Compound; Symmetry; Theory; Remark; Energy difference ΔE with respect to the P3121 phase [meV atom⁻¹]
trigonal Se; -; revPBE+D3(BJ); -; 0.00
rutile GeO2; -; rigid-ion Morse (force field); -; -32.71
BeF2; Fm-3m; PBE; doubtful: it includes the strain energy of another functional's geometry; 922.9
rutile (TiO2); -; PBEsol+U; doubtful: it includes the strain energy of another functional's geometry; -151.5